Calculated properties

At the transition-state theory on rev-vdW-DF2//r2SCAN+rVV10 (no better than guessing on published processes) level, the initial uptake of triethylaluminium after the inhibitor (dimethylamino)trimethylsilane (100 Pa; a layer with a one-molecule gap in each cell wherever it stays) on bare Mo(110) as against amorphous SiO2 with 4.1 × 10¹⁴ OH/cm² (precursor pressure of 10 Pa) (remark: this method missed its lab check on sticking probabilities; first steps on ideal surfaces, not a film's selectivity; one patch of a glass that a learned potential made; the slab has a lower form; this approach missed its lab check on selectivity; uptake on Mo(110) may be too high; uptake on SiO2 may be too high) shows a log10(R_Mo(110)/R_SiO2) for uptake at 150 °C of 4.0 and a log10(R_Mo(110)/R_SiO2) for uptake at 250 °C of 4.5.